PBEsol run on Cr2 S4 Ti1 (space group C2/m), +2% axial strain along [001] at fixed cross-section finished: mean distance to the nearest neighbour = 2.374 Å, shortest distance from S to its first shell of neighbours = 2.332 Å, longest distance from S to its first shell of neighbours = 2.466 Å